{"formula": "the gas-phase dissociative ionization e⁻ + IrOBr3 → IrOBr2 + Br⁺ + 2 e⁻", "xc": "CCSD(T)//ωB97X-D3(BJ)", "remark": "not checked against measurements; some of this molecule's thresholds have a large triples correction", "thermochemical threshold Eth(0 K) [eV]": 13.44}
{"formula": "Cl-terminated m-HfO₂(1̄11) (9.2 Cl nm⁻²)", "case": "reaction Hf(CO)* + 4 Cl* → Hf vacancy + HfCl4(CO)(g) at a top Hf atom (originally bonded to 4 O and 3 Cl), 1.31 nm² cell", "xc": "rev-vdW-DF2//r2SCAN+rVV10", "remark": "not checked against measurements; includes the strain of a crowded layer; may include a rearrangement of the surface", "E_des of the etch product [eV]": 1.41}
{"formula": "removal of one chlorine atom from an isolated BHCl₂ molecule to leave BHCl", "xc": "B2GP-PLYP-D3(BJ)//ωB97X-D3(BJ)", "remark": "not checked against measurements", "BDE(0 K) [eV]": 5.14}
{"formula": "reaction 3 Ir(C2H4)2Cp(g) + 10 SiH2I2(g) → Ir3Si5(s) + 3 CpH(g) + 5 SiI4(g) + 6 C2H4(g) + 17/2 H2(g)", "xc": "ωB97M-V with measured sublimation enthalpies and rev-vdW-DF2's formation energy of the solid", "remark": "this method missed its lab check", "ΔHr at 298 K [eV]": -5.08}
{"formula": "ruthenium cluster (n = 6) on a bare monoclinic-phase ZrO₂(1̄11) substrate", "case": "lowest form found, unreacted with the surface", "xc": "HSE06+D3(BJ)//r2SCAN+rVV10", "remark": "the same calculation in r2SCAN+rVV10 missed its lab check; the program warned about an electronic state", "average binding energy per atom of the supported cluster, free-atom reference (positive = bound) [eV]": 3.67, "reaction energy for dissociation into adsorbed fragments of 4 and 2 atoms [eV]": 2.05}
{"formula": "Ru(cyclo[C(CHCH3)CHCHCHCHCH])(chd) adsorbed on Ru(10-11)", "case": "chd: 1,3-cyclohexadiene", "xc": "rev-vdW-DF2", "remark": "this method missed its lab check", "formation energy relative to Ru(s), CH₄(g) and H₂(g) [eV]": 9.88}
{"formula": "the transition state of the gas-phase reaction Si(CH3)3(OCH3) + Si(NH2)4 → Si(CH3)3(NH2) + Si(NH2)3(OCH3)", "case": "singlet path; second reactant: a molecular model of an amino group; surface modeled: silicon nitride", "xc": "ωB97X-D3(BJ)", "breaking silicon–oxygen bond distance [Å]": 1.86, "order of the breaking silicon-oxygen bond from Mayer analysis": 0.64, "breaking silicon–nitrogen bond distance [Å]": 1.84, "order of the breaking silicon-nitrogen bond from Mayer analysis": 0.79, "interatomic distance R(Si-N) of the incipient bond [Å]": 1.98, "Mayer bond order of the forming Si-N bond": 0.69}
{"formula": "initially clean AlN(101̄0) with 4.3 adsorbed HBr molecules per nm²", "case": "reaction HBr(g) → HBr(surface, split or whole), 0.93 nm² cell", "xc": "RPBE//r2SCAN+rVV10", "remark": "not checked against measurements", "cumulative average reaction energy up to this coverage, starting from zero [eV]": -2.87, "interval-averaged reaction energy (coverage from 3.2/nm² to the current coverage) [eV]": -2.81}